DFT results

Within PET-OMat-S (machine-learned potential), SrAuZn3 (space group I4mm, No. 107) is found to have a shear modulus (Hill average) of 16.57 GPa, a Young's modulus (Hill average) of 45.15 GPa, an elastic constant C11 of 73.02 GPa, an elastic constant C12 of 41.01 GPa, an elastic constant C13 of 46.68 GPa and an elastic constant C33 of 79.48 GPa.
NbAu2 (space group Cmmm) was studied in r²SCAN+SOC, where its density of states within about 0.4 eV of the Fermi level equals 0.332 states/eV per atom.
A Fe_{Ru} center (site 5 of 7) in Ru7Co5 (space group P3m1, No. 156) (4.76% Fe) was studied in HSE06 hybrid DFT (remark: not the ground state), where its density of states within about 0.4 eV of the Fermi level equals 0.505 states/eV per atom, its spin polarisation near the Fermi level equals 1.05 %, its net spin moment of the cell equals 36.09 μB and its largest spin moment on one atom equals 3.354 μB.
A (100) slab of BaFeSi3 (about 8 Å thick (on the ordered crystal's own axes)) was studied in vdW-DF-cx, where its magnetic moment equals 0.22 μB per atom.